Calculated properties

the complexation reaction [Cu(C2H3N3)(OH)] + C2H2N3⁻ → [Cu(C2H2N3)2]⁻ + H2O in water (ligand, in any protonation state: 1,2,4-triazole) was studied in LC-ωPBE-D3(BJ)/SMD//B3LYP-D4 with no outer waters (remark: the same calculation in ωB97M-V/SMD missed its lab check; the method's mean absolute error on like measurements is 8.8 log units), where its log10 of the binding constant at 25 °C equals 10.7.